Simulation summary

According to r2SCAN+rVV10 shifted to the HSE06 gap, ordered Y₂Se₀.₅S₂.₅ in No. 71 has a calculated offset of the absorption onset above the band gap of 1.15 eV, a photon energy hν at the 10 per micron onset of direct absorption of 3.82 eV, an optical absorption coefficient for vertical transitions at a wavelength of 589 nm of 0.44 per μm and a theoretical maximum power conversion efficiency of a 0.5 μm thick solar cell from direct absorption of 11.7 %.